When C diffusion along the coincidence interface of Mo(110) with Si-terminated 3C-SiC(111) (matched at 6:5 surface cells, rotated by 19.5°, SiC strained by 2.3% and 0.2%) is calculated with RPBE (remark: the same calculation in r2SCAN missed its lab check; an idealized interface), the migration activation energy Em of the C interstitial along [-111] is 1.16 eV and the migration activation energy Em of the C interstitial along [1-12] is 1.68 eV.

When C diffusion along the Σ9 (114)[1-10] STGB in fcc Ir is calculated with PBEsol (remark: the same calculation in r2SCAN missed its lab check), the migration activation energy Em of the C interstitial along [1-10] is 0.63 eV and the migration activation energy Em of the C interstitial along [22-1] is 2.53 eV.